DFT results

Ra3Ba2Zr3O11 in P4mm; r2SCAN meta-GGA; density: 7.26 g/cm³; energy above competing phases: 0 meV/atom; cohesive energy: 6.37 eV/atom
Tl₃ScF₆ in #15, spin-restricted; r2SCAN meta-GGA; density: 6.84 g/cm³; cohesive energy: 4.43 eV/atom